We ran r2SCAN on hexagonal TiAlLa3Te7 in P6_3 (remark: the magnetic order is undecided) and found that its largest atomic moment is 1.45 μB, its magnetisation is 0.06 T and its lead of parallel spins over the best other order is 0.0 meV per magnetic atom. We ran PBEsol on cubic CrAcO3 in Pm-3m and found that its largest atomic moment is 2.13 μB, its magnetisation is 0.00 T and its lead of parallel spins over the best other order is -251 meV per magnetic atom. We ran r2SCAN on orthorhombic MnLa3O7 in Cmcm and found that its largest atomic moment is 2.28 μB, its magnetisation is 0.15 T, its size of the spin polarisation at Fermi level is 94 % and its lead of parallel spins over the best other order is 11 meV per magnetic atom. We ran r2SCAN on tetragonal Ga2Cu2Co in I4/mmm and found that its largest atomic moment is 0.90 μB, its magnetisation is 0.16 T, its size of the spin polarisation at Fermi level is 12 % and its lead of parallel spins over the best other order is 5 meV per magnetic atom.